Si(111):H with a single H on every topmost Si atom, surface Si atom (bonded to H and 3 Si; 1.0 Å below the adsorbate-free surface's top heavy atom) beside reacted H2O2 (split into 2 × OH (on Si)), coverage = 0.87/nm2 | r²SCAN+rVV10 (remark: other products may be lower) | r(Si-H) 1.50 Å | d_min(Si–Si) 2.30 Å | longest Si–Si bond length 2.33 Å